DFT results

1. Au$_{3}$CuSn$_{2}$Sb$_{2}$ (space group P2, monoclinic), 2 + 2 superlattice: DFT (r2SCAN) mean separation ⟨d⟩ between tin and its 6 closest neighbors 2.854 Å, mean separation ⟨d⟩ between antimony and its 6 closest neighbors 2.867 Å